DFT results

formula	system	theory	remark	mean H-Ir ICOHP for added hydrogen bonded to 1 Ir [eV]	ICOBI_avg (H–Ir) for added H with 1 H–Ir bonds
iridium (111) surface, bare before adsorption, with 5.2 × 10¹⁴ H atoms/cm² adsorbed	0.76 nm² cell	r2SCAN+rVV10	from a provisional projection	-3.77	0.63